First-principles data

Formula; Space group; Case; Theory; Result
rhombohedral ordered AlP0.75As0.25; R3m; -; SevenNet-l3i5 (machine-learned potential); "single-crystal elastic constant C44 33.51 GPa; Poisson's ratio νH in the Hill approximation 0.295; empirically estimated Vickers hardness 5.861 GPa; aggregate compressional wave velocity VP 7.070 km/s; polycrystalline transverse sound velocity 3.809 km/s; θD from the mean sound velocity 456.0 K"
AgGaS2; -; (110) film, thickness ≈ 8 Å, indices referred to the ordered cell; GGA-PBE; ionization potential (IP) 5.96 eV